Calculated properties

glassy InGaZnO<sub>4</sub>, In atom (bonded to 5 O at 2.07 to 2.27 Å), defect-free quenched configuration #6 / HSE06 on r2SCAN geometries (remark: such values missed their lab check, which had only other elements; a learned potential made the glass) / ¹¹⁵In nuclear quadrupole coupling constant (C_Q) -235 MHz